Simulation summary

When In2SnS (space group I-42d) is calculated with DFT-LDA, the formation enthalpy is -0.24 eV atom⁻¹.
We ran DFT (r2SCAN) on rock-salt ScSe (space group Fm-3m) (-1% biaxial strain in the (001) plane) and found that its lowest optical phonon frequency at Γ (imaginary shown as negative) is 232.2 cm⁻¹.
We ran DFT (r2SCAN) on ZrTiN2 (space group P4/mmm) and found that its electron-phonon resistivity at 300 K is 25.7 uOhm cm.
When ZrPt2S2Se4 (space group P3m1) is calculated with vdW-DF, the formation enthalpy is -0.77 eV atom⁻¹.